Task: estimate the HSE06 result for Lu on Hf's site next to S on O's site in monoclinic HfO2 (space group P21/c) (charge 0, spin 1/2, on the O site with 3 Hf at a mean 2.08 Å, about C1 symmetry, nucleus: Hf with 6 O at 2.07 to 2.19 Å and 1 S at 2.46 Å, 2.46 Å from the atom with the most spin) (remark: this charge is never the stable one; the isotropic part lacks core polarization).
Answer: ¹⁷⁷Hf principal hyperfine coupling constant (smallest in magnitude) -12.7 MHz, principal component of A(¹⁷⁷Hf) with the second-largest magnitude -13.2 MHz and principal component of A(¹⁷⁷Hf) with the largest absolute value -15.1 MHz

Q: What does HSE06 give for Al on Zr's site next to N on O's site in HfZrO4 (space group Pc) (polar orthorhombic phase, Hf and Zr in alternate (001) planes, charge +3, spin 1/2, on the O site with 1 Hf and 2 Zr at a mean 2.11 Å, about C1 symmetry, nucleus: Hf with 7 O at 2.10 to 2.25 Å, 3.17 Å from the atom with the most spin) (remark: the isotropic part lacks core polarization)?
A: The ¹⁷⁷Hf principal hyperfine coupling constant (smallest in magnitude) is 11.2 MHz, the principal component of A(¹⁷⁷Hf) with the second-largest magnitude is 11.4 MHz and the principal component of A(¹⁷⁷Hf) with the largest absolute value is 15.1 MHz.